{"formula": "gas-phase ligand-exchange reaction Rh(acac)(1,5-cod) + BCl₃ → Rh(1,5-cod)Cl + BCl₂OC(CH₃)(CHC(CH₃)(O))", "case": "acac: acetylacetonate, cod: 1,5-cyclooctadiene", "xc": "transition-state theory with Eckart tunneling on PW6B95-D3(BJ)//ωB97X-D3(BJ)", "remark": "not checked against measurements; overstated, as the saddle lies below the reactants", "log10 of the rate constant in cm³ molecule⁻¹ s⁻¹ (100 °C, high-pressure limit)": -14.6, "log10 of the rate constant in cm³ molecule⁻¹ s⁻¹ (200 °C, high-pressure limit)": -14.7, "log10 of the rate constant in cm³ molecule⁻¹ s⁻¹ (300 °C, high-pressure limit)": -14.8, "log10 of the rate constant in cm³ molecule⁻¹ s⁻¹ (400 °C, high-pressure limit)": -14.9}
{"formula": "the gas-phase protolysis BCl3 + CH3C(O)OH → BCl2OC(CH3)(O) + HCl", "xc": "transition-state theory with Eckart tunneling on CCSD(T)//ωB97X-D3(BJ)", "remark": "the same calculation in ωB97M-V missed its lab check on rates; overstated, as the saddle lies below the reactants", "log10 of the rate constant in cm³ molecule⁻¹ s⁻¹ (100 °C, high-pressure limit)": -13.3, "log10 of the rate constant in cm³ molecule⁻¹ s⁻¹ (200 °C, high-pressure limit)": -13.6, "log10 of the rate constant in cm³ molecule⁻¹ s⁻¹ (300 °C, high-pressure limit)": -13.7, "log10 of the rate constant in cm³ molecule⁻¹ s⁻¹ (400 °C, high-pressure limit)": -13.8}
{"formula": "oxidative addition IrH(PF₃)₃(g) + HCl(g) → IrH₂Cl(PF₃)₃(g)", "xc": "transition-state theory with Eckart tunneling on r2SCAN-D4//ωB97X-D3(BJ)", "remark": "the same calculation in ωB97M-V missed its lab check on rates; may be far slower at low pressure", "log10 of the rate constant in cm³ molecule⁻¹ s⁻¹ (100 °C, high-pressure limit)": -12.2, "log10 of the rate constant in cm³ molecule⁻¹ s⁻¹ (200 °C, high-pressure limit)": -12.5, "log10 of the rate constant in cm³ molecule⁻¹ s⁻¹ (300 °C, high-pressure limit)": -12.7, "log10 of the rate constant in cm³ molecule⁻¹ s⁻¹ (400 °C, high-pressure limit)": -12.8}
{"formula": "homogeneous gas-phase protolytic reaction between InH₂F and H₂ producing InH₃ and HF", "xc": "transition-state theory with Eckart tunneling on PW6B95-D3(BJ)//ωB97X-D3(BJ)", "remark": "the same calculation in ωB97M-V missed its lab check on rates", "log10 of the rate constant in cm³ molecule⁻¹ s⁻¹ (100 °C, high-pressure limit)": -23.1, "log10 of the rate constant in cm³ molecule⁻¹ s⁻¹ (200 °C, high-pressure limit)": -20.7, "log10 of the rate constant in cm³ molecule⁻¹ s⁻¹ (300 °C, high-pressure limit)": -19.2, "log10 of the rate constant in cm³ molecule⁻¹ s⁻¹ (400 °C, high-pressure limit)": -18.1}
{"formula": "homogeneous gas-phase protolytic reaction between GeCl(NH₂)₃ and NH₃ producing Ge(NH₂)₄ and HCl", "xc": "transition-state theory with Eckart tunneling on PW6B95-D3(BJ)//ωB97X-D3(BJ)", "remark": "the same calculation in ωB97M-V missed its lab check on rates", "log10 of the rate constant in cm³ molecule⁻¹ s⁻¹ (100 °C, high-pressure limit)": -20.0, "log10 of the rate constant in cm³ molecule⁻¹ s⁻¹ (200 °C, high-pressure limit)": -18.0, "log10 of the rate constant in cm³ molecule⁻¹ s⁻¹ (300 °C, high-pressure limit)": -17.0, "log10 of the rate constant in cm³ molecule⁻¹ s⁻¹ (400 °C, high-pressure limit)": -16.4}
{"formula": "oxygen atom transfer between Rh(CH₂CHCH₂)(CO)₂ and N₂O to give RhO(CH₂CHCH₂)(CO)₂ and N₂ in the gas phase", "xc": "transition-state theory with Eckart tunneling on r2SCAN-D4//ωB97X-D3(BJ)", "remark": "the same calculation in ωB97M-V missed its lab check on rates; part of the path wasn't followed, so the barrier may be higher; a far lower saddle may exist", "log10 of the rate constant in cm³ molecule⁻¹ s⁻¹ (100 °C, high-pressure limit)": -36.5, "log10 of the rate constant in cm³ molecule⁻¹ s⁻¹ (200 °C, high-pressure limit)": -31.5, "log10 of the rate constant in cm³ molecule⁻¹ s⁻¹ (300 °C, high-pressure limit)": -28.2, "log10 of the rate constant in cm³ molecule⁻¹ s⁻¹ (400 °C, high-pressure limit)": -25.9}
{"formula": "gas-phase silylation reaction SnCl₂ + SiHCl₃ → Sn(SiCl₃)Cl + HCl", "xc": "transition-state theory with Eckart tunneling on ωB97M-V//ωB97X-D3(BJ)", "remark": "not checked against measurements", "log10 of the rate constant in cm³ molecule⁻¹ s⁻¹ (100 °C, high-pressure limit)": -34.4, "log10 of the rate constant in cm³ molecule⁻¹ s⁻¹ (200 °C, high-pressure limit)": -30.2, "log10 of the rate constant in cm³ molecule⁻¹ s⁻¹ (300 °C, high-pressure limit)": -27.5, "log10 of the rate constant in cm³ molecule⁻¹ s⁻¹ (400 °C, high-pressure limit)": -25.5}
{"formula": "gas-phase ligand exchange NbH3Cp2 + Zn(C2H5)2 → NbH2(C2H5)Cp2 + ZnH(C2H5)", "xc": "transition-state theory with Eckart tunneling on PW6B95-D3(BJ)//ωB97X-D3(BJ)", "remark": "not checked against measurements", "log10 of the rate constant in cm³ molecule⁻¹ s⁻¹ (100 °C, high-pressure limit)": -32.1, "log10 of the rate constant in cm³ molecule⁻¹ s⁻¹ (200 °C, high-pressure limit)": -28.6, "log10 of the rate constant in cm³ molecule⁻¹ s⁻¹ (300 °C, high-pressure limit)": -26.2, "log10 of the rate constant in cm³ molecule⁻¹ s⁻¹ (400 °C, high-pressure limit)": -24.6}
{"formula": "the gas-phase ligand exchange Ti(CH3)Cl3 + Zn(C2H5)2 → Ti(C2H5)(CH3)Cl2 + Zn(C2H5)Cl", "xc": "transition-state theory with Eckart tunneling on ωB97M-V//ωB97X-D3(BJ)", "remark": "not checked against measurements; part of the path wasn't followed, so the barrier may be higher; overstated, as the saddle lies below the reactants", "log10 of the rate constant in cm³ molecule⁻¹ s⁻¹ (100 °C, high-pressure limit)": -16.9, "log10 of the rate constant in cm³ molecule⁻¹ s⁻¹ (200 °C, high-pressure limit)": -16.8, "log10 of the rate constant in cm³ molecule⁻¹ s⁻¹ (300 °C, high-pressure limit)": -16.6, "log10 of the rate constant in cm³ molecule⁻¹ s⁻¹ (400 °C, high-pressure limit)": -16.5}
{"formula": "ligand redistribution TaI₅(g) + SiCl₄(g) → TaClI₄(g) + SiCl₃I(g)", "xc": "transition-state theory with Eckart tunneling on PBE0-D3(BJ)//ωB97X-D3(BJ)", "remark": "not checked against measurements", "log10 of the rate constant in cm³ molecule⁻¹ s⁻¹ (100 °C, high-pressure limit)": -27.4, "log10 of the rate constant in cm³ molecule⁻¹ s⁻¹ (200 °C, high-pressure limit)": -24.8, "log10 of the rate constant in cm³ molecule⁻¹ s⁻¹ (300 °C, high-pressure limit)": -23.2, "log10 of the rate constant in cm³ molecule⁻¹ s⁻¹ (400 °C, high-pressure limit)": -22.0}
{"formula": "the gas-phase protolysis Ta(NH2)2Br3 + NH3 → Ta(NH2)3Br2 + HBr", "xc": "transition-state theory with Eckart tunneling on PBE0-D3(BJ)//ωB97X-D3(BJ)", "remark": "the same calculation in ωB97M-V missed its lab check on rates", "log10 of the rate constant in cm³ molecule⁻¹ s⁻¹ (100 °C, high-pressure limit)": -17.4, "log10 of the rate constant in cm³ molecule⁻¹ s⁻¹ (200 °C, high-pressure limit)": -16.2, "log10 of the rate constant in cm³ molecule⁻¹ s⁻¹ (300 °C, high-pressure limit)": -15.6, "log10 of the rate constant in cm³ molecule⁻¹ s⁻¹ (400 °C, high-pressure limit)": -15.3}
{"formula": "gas-phase reaction Hf(CH3)2Cp2 + SiH3OSiOSiH3 → Hf(Si(CH3)(OSiH3)2)(CH3)Cp2", "case": "second reactant: a molecular model of a twofold Si, which is a silylene; surface modeled: silica", "xc": "transition-state theory with Eckart tunneling on ωB97M-V//ωB97X-D3(BJ)", "remark": "not checked against measurements; overstated, as the saddle lies below the reactants", "log10 of the rate constant in cm³ molecule⁻¹ s⁻¹ (100 °C, high-pressure limit)": -14.6, "log10 of the rate constant in cm³ molecule⁻¹ s⁻¹ (200 °C, high-pressure limit)": -15.0, "log10 of the rate constant in cm³ molecule⁻¹ s⁻¹ (300 °C, high-pressure limit)": -15.2, "log10 of the rate constant in cm³ molecule⁻¹ s⁻¹ (400 °C, high-pressure limit)": -15.4}
{"formula": "the gas-phase ligand exchange SiH2ICH2CH3 + Zn(C2H5)2 → SiH2(CH2CH3)2 + Zn(C2H5)I", "xc": "transition-state theory with Eckart tunneling on r2SCAN-D4//ωB97X-D3(BJ)", "remark": "not checked against measurements", "log10 of the rate constant in cm³ molecule⁻¹ s⁻¹ (100 °C, high-pressure limit)": -26.3, "log10 of the rate constant in cm³ molecule⁻¹ s⁻¹ (200 °C, high-pressure limit)": -24.1, "log10 of the rate constant in cm³ molecule⁻¹ s⁻¹ (300 °C, high-pressure limit)": -22.7, "log10 of the rate constant in cm³ molecule⁻¹ s⁻¹ (400 °C, high-pressure limit)": -21.7}
{"formula": "ligand redistribution ZrF₄(g) + SiH₂Cl₂(g) → ZrHF₃(g) + SiHCl₂F(g)", "xc": "transition-state theory with Eckart tunneling on PW6B95-D3(BJ)//ωB97X-D3(BJ)", "remark": "not checked against measurements", "log10 of the rate constant in cm³ molecule⁻¹ s⁻¹ (100 °C, high-pressure limit)": -23.9, "log10 of the rate constant in cm³ molecule⁻¹ s⁻¹ (200 °C, high-pressure limit)": -21.9, "log10 of the rate constant in cm³ molecule⁻¹ s⁻¹ (300 °C, high-pressure limit)": -20.7, "log10 of the rate constant in cm³ molecule⁻¹ s⁻¹ (400 °C, high-pressure limit)": -19.8}
{"formula": "homogeneous gas-phase protolytic reaction between SiF₄ and CH₃CH₂OH producing SiF₃OCH₂CH₃ and HF", "xc": "transition-state theory with Eckart tunneling on PW6B95-D3(BJ)//ωB97X-D3(BJ)", "remark": "the same calculation in ωB97M-V missed its lab check on rates", "log10 of the rate constant in cm³ molecule⁻¹ s⁻¹ (100 °C, high-pressure limit)": -24.3, "log10 of the rate constant in cm³ molecule⁻¹ s⁻¹ (200 °C, high-pressure limit)": -22.2, "log10 of the rate constant in cm³ molecule⁻¹ s⁻¹ (300 °C, high-pressure limit)": -20.8, "log10 of the rate constant in cm³ molecule⁻¹ s⁻¹ (400 °C, high-pressure limit)": -19.8}
{"formula": "gas-phase ligand substitution of Ta(CH₃)₃Cl₂ with SiH₃N(CH₃)₂, giving Ta(N(CH₃)₂)(CH₃)₂Cl₂ and releasing SiH₃CH₃", "xc": "transition-state theory with Eckart tunneling on r2SCAN-D4//ωB97X-D3(BJ)", "remark": "not checked against measurements", "log10 of the rate constant in cm³ molecule⁻¹ s⁻¹ (100 °C, high-pressure limit)": -30.8, "log10 of the rate constant in cm³ molecule⁻¹ s⁻¹ (200 °C, high-pressure limit)": -28.0, "log10 of the rate constant in cm³ molecule⁻¹ s⁻¹ (300 °C, high-pressure limit)": -26.1, "log10 of the rate constant in cm³ molecule⁻¹ s⁻¹ (400 °C, high-pressure limit)": -24.7}
{"formula": "the gas-phase protolysis MgCp2 + HCl → MgCpCl + CpH", "xc": "transition-state theory with Eckart tunneling on r2SCAN-D4//ωB97X-D3(BJ)", "remark": "the same calculation in ωB97M-V missed its lab check on rates; a lower saddle may exist", "log10 of the rate constant in cm³ molecule⁻¹ s⁻¹ (100 °C, high-pressure limit)": -14.4, "log10 of the rate constant in cm³ molecule⁻¹ s⁻¹ (200 °C, high-pressure limit)": -13.9, "log10 of the rate constant in cm³ molecule⁻¹ s⁻¹ (300 °C, high-pressure limit)": -13.6, "log10 of the rate constant in cm³ molecule⁻¹ s⁻¹ (400 °C, high-pressure limit)": -13.3}
{"formula": "gas-phase protolysis MoH2(EtCp)2 + HCl → MoH2(EtCp)Cl + EtCpH", "case": "EtCpH: 1-ethylcyclopentadiene", "xc": "transition-state theory with Eckart tunneling on r2SCAN-D4//ωB97X-D3(BJ)", "remark": "the same calculation in ωB97M-V missed its lab check on rates", "log10 of the rate constant in cm³ molecule⁻¹ s⁻¹ (100 °C, high-pressure limit)": -26.2, "log10 of the rate constant in cm³ molecule⁻¹ s⁻¹ (200 °C, high-pressure limit)": -23.5, "log10 of the rate constant in cm³ molecule⁻¹ s⁻¹ (300 °C, high-pressure limit)": -21.8, "log10 of the rate constant in cm³ molecule⁻¹ s⁻¹ (400 °C, high-pressure limit)": -20.6}
{"formula": "gas-phase reaction Ru(cyclo[CHCHCHCHN])(EtCp) + Si(NH2)4 → Ru(cyclo[CHCHCHCHN])(NHSi(NH2)3) + EtCpH", "case": "second reactant: a molecular model of an amino group; surface modeled: silicon nitride; EtCpH: 1-ethylcyclopentadiene", "xc": "transition-state theory with Eckart tunneling on PW6B95-D3(BJ)//ωB97X-D3(BJ)", "remark": "not checked against measurements; another of the model's groups binds in the highest saddle, which may lie too low", "log10 of the rate constant in cm³ molecule⁻¹ s⁻¹ (100 °C, high-pressure limit)": -43.5, "log10 of the rate constant in cm³ molecule⁻¹ s⁻¹ (200 °C, high-pressure limit)": -37.7, "log10 of the rate constant in cm³ molecule⁻¹ s⁻¹ (300 °C, high-pressure limit)": -33.9, "log10 of the rate constant in cm³ molecule⁻¹ s⁻¹ (400 °C, high-pressure limit)": -31.2}
{"formula": "the gas-phase silylation RuF5 + SiHCl3 → Ru(SiCl3)F4 + HF", "xc": "transition-state theory with Eckart tunneling on PBE0-D3(BJ)//ωB97X-D3(BJ)", "remark": "not checked against measurements; a far lower saddle may exist", "log10 of the rate constant in cm³ molecule⁻¹ s⁻¹ (100 °C, high-pressure limit)": -22.6, "log10 of the rate constant in cm³ molecule⁻¹ s⁻¹ (200 °C, high-pressure limit)": -21.1, "log10 of the rate constant in cm³ molecule⁻¹ s⁻¹ (300 °C, high-pressure limit)": -20.0, "log10 of the rate constant in cm³ molecule⁻¹ s⁻¹ (400 °C, high-pressure limit)": -19.2}
{"formula": "the gas-phase protolysis B(CH3)3 + CH3SH → B(CH3)2(SCH3) + CH4", "xc": "transition-state theory with Eckart tunneling on PW6B95-D3(BJ)//ωB97X-D3(BJ)", "remark": "the same calculation in ωB97M-V missed its lab check on rates", "log10 of the rate constant in cm³ molecule⁻¹ s⁻¹ (100 °C, high-pressure limit)": -26.8, "log10 of the rate constant in cm³ molecule⁻¹ s⁻¹ (200 °C, high-pressure limit)": -24.2, "log10 of the rate constant in cm³ molecule⁻¹ s⁻¹ (300 °C, high-pressure limit)": -22.5, "log10 of the rate constant in cm³ molecule⁻¹ s⁻¹ (400 °C, high-pressure limit)": -21.2}
{"formula": "homogeneous gas-phase protolytic reaction between Sn(CH₃)₄ and HI producing Sn(CH₃)₃I and CH₄", "xc": "transition-state theory with Eckart tunneling on r2SCAN-D4//ωB97X-D3(BJ)", "remark": "the same calculation in ωB97M-V missed its lab check on rates", "log10 of the rate constant in cm³ molecule⁻¹ s⁻¹ (100 °C, high-pressure limit)": -21.0, "log10 of the rate constant in cm³ molecule⁻¹ s⁻¹ (200 °C, high-pressure limit)": -19.3, "log10 of the rate constant in cm³ molecule⁻¹ s⁻¹ (300 °C, high-pressure limit)": -18.2, "log10 of the rate constant in cm³ molecule⁻¹ s⁻¹ (400 °C, high-pressure limit)": -17.4}
{"formula": "gas-phase abstraction Cu(P(CH3)3)(acac) + H → Cu(P(CH2)(CH3)2)(acac) + H2", "case": "acac: acetylacetonate", "xc": "transition-state theory with Eckart tunneling on PW6B95-D3(BJ)//ωB97X-D3(BJ)", "remark": "not checked against measurements", "log10 of the rate constant in cm³ molecule⁻¹ s⁻¹ (100 °C, high-pressure limit)": -13.7, "log10 of the rate constant in cm³ molecule⁻¹ s⁻¹ (200 °C, high-pressure limit)": -13.1, "log10 of the rate constant in cm³ molecule⁻¹ s⁻¹ (300 °C, high-pressure limit)": -12.7, "log10 of the rate constant in cm³ molecule⁻¹ s⁻¹ (400 °C, high-pressure limit)": -12.3}
{"formula": "gas-phase insertion reaction of GeH₂ with SiH(CH₃)₃ giving CH₃GeH₂SiH(CH₃)CH₃", "xc": "transition-state theory with Eckart tunneling on PBE0-D3(BJ)//ωB97X-D3(BJ)", "remark": "the same calculation in ωB97M-V missed its lab check on rates; may be far slower at low pressure", "log10 of the rate constant in cm³ molecule⁻¹ s⁻¹ (100 °C, high-pressure limit)": -21.6, "log10 of the rate constant in cm³ molecule⁻¹ s⁻¹ (200 °C, high-pressure limit)": -20.0, "log10 of the rate constant in cm³ molecule⁻¹ s⁻¹ (300 °C, high-pressure limit)": -18.9, "log10 of the rate constant in cm³ molecule⁻¹ s⁻¹ (400 °C, high-pressure limit)": -18.1}
{"formula": "ligand redistribution NbBr₅(g) + BCl₃(g) → NbBr₄Cl(g) + BBrCl₂(g)", "xc": "transition-state theory with Eckart tunneling on PW6B95-D3(BJ)//ωB97X-D3(BJ)", "remark": "not checked against measurements", "log10 of the rate constant in cm³ molecule⁻¹ s⁻¹ (100 °C, high-pressure limit)": -16.9, "log10 of the rate constant in cm³ molecule⁻¹ s⁻¹ (200 °C, high-pressure limit)": -16.5, "log10 of the rate constant in cm³ molecule⁻¹ s⁻¹ (300 °C, high-pressure limit)": -16.2, "log10 of the rate constant in cm³ molecule⁻¹ s⁻¹ (400 °C, high-pressure limit)": -16.0}
{"formula": "gas-phase protolysis CoCp2 + HCOOH → Co(HCOO)Cp + CpH", "xc": "transition-state theory with Eckart tunneling on PBE0-D3(BJ)//ωB97X-D3(BJ)", "remark": "the same calculation in ωB97M-V missed its lab check on rates; part of the path wasn't followed, so the barrier may be higher; needs a change of spin, so may be far slower; another path, which needs no crossing of spins, may set the rate", "log10 of the rate constant in cm³ molecule⁻¹ s⁻¹ (400 °C, quartet path, high-pressure limit)": -16.1}
{"formula": "vapor-phase oxidative addition reaction between Rh(acac)(CO) and HF yielding RhH(acac)F(CO)", "case": "acac: acetylacetonate", "xc": "transition-state theory with Eckart tunneling on PBE0-D3(BJ)//ωB97X-D3(BJ)", "remark": "the same calculation in ωB97M-V missed its lab check on rates; may be far slower at low pressure", "log10 of the rate constant in cm³ molecule⁻¹ s⁻¹ (100 °C, high-pressure limit)": -15.4, "log10 of the rate constant in cm³ molecule⁻¹ s⁻¹ (200 °C, high-pressure limit)": -14.9, "log10 of the rate constant in cm³ molecule⁻¹ s⁻¹ (300 °C, high-pressure limit)": -14.6, "log10 of the rate constant in cm³ molecule⁻¹ s⁻¹ (400 °C, high-pressure limit)": -14.3}
{"formula": "the gas-phase protolysis SiCl2(CH3)2 + HCl → SiCl3CH3 + CH4", "xc": "transition-state theory with Eckart tunneling on CCSD(T)//ωB97X-D3(BJ)", "remark": "the same calculation in ωB97M-V missed its lab check on rates", "log10 of the rate constant in cm³ molecule⁻¹ s⁻¹ (100 °C, high-pressure limit)": -41.3, "log10 of the rate constant in cm³ molecule⁻¹ s⁻¹ (200 °C, high-pressure limit)": -35.4, "log10 of the rate constant in cm³ molecule⁻¹ s⁻¹ (300 °C, high-pressure limit)": -31.5, "log10 of the rate constant in cm³ molecule⁻¹ s⁻¹ (400 °C, high-pressure limit)": -28.8}
{"formula": "gas-phase reaction Mo((CH3)3CN)2(N(CH3)2)2 + SiH3OH → Mo((CH3)3CN)2(N(CH3)2)(OSiH3) + HN(CH3)2", "case": "second reactant: a molecular model of a lone silanol, in its smallest model; surface modeled: silica", "xc": "transition-state theory with Eckart tunneling on PBE0-D3(BJ)//ωB97X-D3(BJ)", "remark": "not checked against measurements; overstated, as the saddle lies below the reactants", "log10 of the rate constant in cm³ molecule⁻¹ s⁻¹ (100 °C, high-pressure limit)": -14.6, "log10 of the rate constant in cm³ molecule⁻¹ s⁻¹ (200 °C, high-pressure limit)": -14.9, "log10 of the rate constant in cm³ molecule⁻¹ s⁻¹ (300 °C, high-pressure limit)": -15.1, "log10 of the rate constant in cm³ molecule⁻¹ s⁻¹ (400 °C, high-pressure limit)": -15.2}
{"formula": "homogeneous gas-phase protolytic reaction between SiH₂Cl₂ and CH₃C(O)OH producing SiHCl₂OC(CH₃)(O) and H₂", "xc": "transition-state theory with Eckart tunneling on r2SCAN-D4//ωB97X-D3(BJ)", "remark": "the same calculation in ωB97M-V missed its lab check on rates", "log10 of the rate constant in cm³ molecule⁻¹ s⁻¹ (100 °C, high-pressure limit)": -22.5, "log10 of the rate constant in cm³ molecule⁻¹ s⁻¹ (200 °C, high-pressure limit)": -21.0, "log10 of the rate constant in cm³ molecule⁻¹ s⁻¹ (300 °C, high-pressure limit)": -20.0, "log10 of the rate constant in cm³ molecule⁻¹ s⁻¹ (400 °C, high-pressure limit)": -19.3}
{"formula": "the gas-phase oxidative addition Rh(CH2CHCH2)(CO)2 + GeH4 → RhH(CH2CHCH2)(GeH3)(CO)2", "xc": "transition-state theory with Eckart tunneling on r2SCAN-D4//ωB97X-D3(BJ)", "remark": "the same calculation in ωB97M-V missed its lab check on rates; part of the path wasn't followed, so the barrier may be higher; may be far slower at low pressure", "log10 of the rate constant in cm³ molecule⁻¹ s⁻¹ (100 °C, high-pressure limit)": -14.5, "log10 of the rate constant in cm³ molecule⁻¹ s⁻¹ (200 °C, high-pressure limit)": -14.3, "log10 of the rate constant in cm³ molecule⁻¹ s⁻¹ (300 °C, high-pressure limit)": -14.2, "log10 of the rate constant in cm³ molecule⁻¹ s⁻¹ (400 °C, high-pressure limit)": -14.1}
{"formula": "gas-phase silylation reaction SiH₂I₂ + SiH₂Cl₂ → SiHCl₂SiHI₂ + H₂", "xc": "transition-state theory with Eckart tunneling on r2SCAN-D4//ωB97X-D3(BJ)", "remark": "not checked against measurements", "log10 of the rate constant in cm³ molecule⁻¹ s⁻¹ (100 °C, high-pressure limit)": -47.4, "log10 of the rate constant in cm³ molecule⁻¹ s⁻¹ (200 °C, high-pressure limit)": -40.6, "log10 of the rate constant in cm³ molecule⁻¹ s⁻¹ (300 °C, high-pressure limit)": -36.1, "log10 of the rate constant in cm³ molecule⁻¹ s⁻¹ (400 °C, high-pressure limit)": -32.9}